According to rev-vdW-DF2, the reaction Co(cyclo[CCHCHCHCH])(Cp)* → Co(Cp)* + cyclo[CCHCHCHCH]* on Al/Co-terminated CoAl(110) (remark: the program warned about an electronic state) has a d_TS(Co-C), breaking bond of 2.82 Å, a modulus of the imaginary harmonic frequency of the transition structure on a rigid slab of 128 1/cm, a Bader charge on the adsorbate in the transition state (net) of -1.03 e and a zero-point energy correction to the forward activation energy of -0.04 eV.

At the rev-vdW-DF2 level, the reaction CoCp(CO)2* → Co(CO)2* + (Cp)* on Co/Si-terminated CoSi2(110) (remark: it probably has a faster way to split) shows a d_TS(Co-C), breaking bond of 2.85 Å, a modulus of the imaginary harmonic frequency of the transition structure on a rigid slab of 59 1/cm, a Bader charge on the adsorbate in the transition state (net) of -0.78 e and a zero-point energy correction to the forward activation energy of -0.03 eV.

At the rev-vdW-DF2 level, the reaction Co(EtCp)* + O* → Co* + cyclo[C(CH2CH3)(O)CHCHCHCH]* on Co(0001) (remark: a lower path, on which other bonds change too, may exist) shows a d_TS(Co-C), breaking bond of 4.86 Å, a C–O distance in the transition state, forming bond of 1.91 Å, a modulus of the imaginary harmonic frequency of the transition structure on a rigid slab of 378 1/cm, a Bader charge on the adsorbate in the transition state (net) of -1.17 e and a zero-point energy correction to the forward activation energy of -0.09 eV.

At the rev-vdW-DF2 level, the reaction Co(Cp)* + H* → Co* + CpH* on Co/Si-terminated CoSi(100) (remark: the saddle is only one stage's, and another may be higher; DFT didn't follow the whole path) shows a d_TS(Co-C), breaking bond of 2.90 Å, a C–H distance in the transition state, forming bond of 1.11 Å, a modulus of the imaginary harmonic frequency of the transition structure on a rigid slab of 84 1/cm, a Bader charge on the adsorbate in the transition state (net) of -0.88 e and a zero-point energy correction to the forward activation energy of 0.04 eV.